Simulation summary

## MoSSe (space group P3m1, #156)
PBE+D3(BJ) results
mean atomic volume: 18 Å3/atom